Calculated properties

Task: estimate the HSE06 result for a two-dimensional (2D) nanosheet of WMo2O8 [P-3m1, No. 164] (1-layer-thick film) (remark: doubtful: it includes the strain energy of another functional's geometry).
Answer: E_form -1.88 eV per atom

Q: What does r2SCAN give for Sn2SbTe4 [Fdd2, No. 43]?
A: The E_form is -0.15 eV per atom.

Task: estimate the HSE06+D3(BJ) result for HfPtSe3Te [Cm, No. 8] (remark: doubtful: it includes the strain energy of another functional's geometry).
Answer: E_form -0.84 eV per atom

Q: What does HSE06 give for HfTa2SiGe [Pmc21]?
A: The E_form is -0.64 eV per atom.

Q: What does LDA give for HfTiGe4 [C2/m] (remark: doubtful: it includes the strain energy of another functional's geometry)?
A: The E_form is -0.36 eV per atom.

Task: estimate the HSE06 result for Ba4PtP [C2/c] (remark: doubtful: it includes the strain energy of another functional's geometry).
Answer: E_form -0.77 eV per atom

Task: estimate the r2SCAN+rVV10 result for Pd2GeSi [P4mm, No. 99] (remark: doubtful: it includes the strain energy of another functional's geometry).
Answer: E_form -0.40 eV per atom

Task: estimate the r2SCAN result for BeCd4SeS4 [P1].
Answer: E_form -0.84 eV per atom

Task: estimate the PBEsol result for Rh4Ni [I4/m, No. 87].
Answer: E_form 0.02 eV per atom

Task: estimate the PET-OMat-S (machine-learned potential) result for AlGaIn6N6As2 [Cm, No. 8] (remark: doubtful: it includes the strain energy of another functional's geometry).
Answer: E_form -0.04 eV per atom

Task: estimate the PET-MAD-S 1.6 (machine-learned potential) result for Hf2PdH2 [I4/mmm].
Answer: E_form -0.53 eV per atom

Q: What does PBEsol give for SrInP [P4/nmm, No. 129]?
A: The E_form is -0.71 eV per atom.

Q: What does rev-vdW-DF2 give for TiAuAl [P-6m2, No. 187] (remark: doubtful: it includes the strain energy of another functional's geometry)?
A: The E_form is -0.50 eV per atom.

Q: What does WC give for CsInBr2 [C2/c, No. 15] (remark: doubtful: it includes the strain energy of another functional's geometry)?
A: The E_form is -1.27 eV per atom.

Q: What does r2SCAN give for Zr5C4N [Immm, No. 71]?
A: The E_form is -1.30 eV per atom.

Task: estimate the r2SCAN+SOC result for LaPdSiGe [Amm2, No. 38] (remark: doubtful: it includes the strain energy of another functional's geometry).
Answer: E_form -0.89 eV per atom

Task: estimate the LDA result for BaPdCuGa2 [P4/nmm, No. 129] (remark: doubtful: it includes the strain energy of another functional's geometry).
Answer: E_form -0.44 eV per atom

Q: What does LDA give for ScInAl [P-6m2, No. 187] (remark: doubtful: it includes the strain energy of another functional's geometry)?
A: The E_form is -0.41 eV per atom.

Q: What does r2SCAN+rVV10 give for HfNiAuAl [P-3m1]?
A: The E_form is -0.61 eV per atom.

Q: What does SG4 give for WPd5Cu4 [P4/mmm, No. 123] (remark: doubtful: it includes the strain energy of another functional's geometry)?
A: The E_form is -0.09 eV per atom.

Q: What does rMS-RPBEl give for MgRh4Se8 [F-43m, No. 216] (remark: doubtful: it includes the strain energy of another functional's geometry)?
A: The E_form is -0.42 eV per atom.

Q: What does r2SCAN+rVV10 give for WTiO4 [P21]?
A: The E_form is -2.63 eV per atom.

Q: What does PET-MAD-S 1.6 (machine-learned potential) give for ScGa2AlN4 [Pm, No. 6]?
A: The E_form is -1.18 eV per atom.

Q: What does r2SCAN give for HfZr2Co3 [P-3m1, No. 164] (remark: doubtful)?
A: The E_form is -0.37 eV per atom.

Task: estimate the SCAN result for RaAg2SnS4 [I222, No. 23] (remark: doubtful: it includes the strain energy of another functional's geometry).
Answer: E_form -0.89 eV per atom

Task: estimate the r2SCAN result for VSiSb [P4/nmm].
Answer: E_form -0.29 eV per atom

Task: estimate the r2SCAN result for Sc2CuS [Cmcm].
Answer: E_form -1.23 eV per atom

Q: What does LDA give for ScTiCo2 [Fm-3m, No. 225] (remark: doubtful: it includes the strain energy of another functional's geometry)?
A: The E_form is -0.42 eV per atom.

Task: estimate the r2SCAN result for Na3Ba2CaSb2Bi [Amm2, No. 38].
Answer: E_form -0.99 eV per atom

Task: estimate the AM05 result for Sn3Ge2 [Imm2, No. 44] (remark: doubtful: it includes the strain energy of another functional's geometry).
Answer: E_form 0.04 eV per atom

Q: What does HSE06 give for Mg2ZnCdS4 [Cm]?
A: The E_form is -1.19 eV per atom.

Q: What does TM give for MgPb2SnSe4 [C2/m] (remark: doubtful: it includes the strain energy of another functional's geometry)?
A: The E_form is -0.69 eV per atom.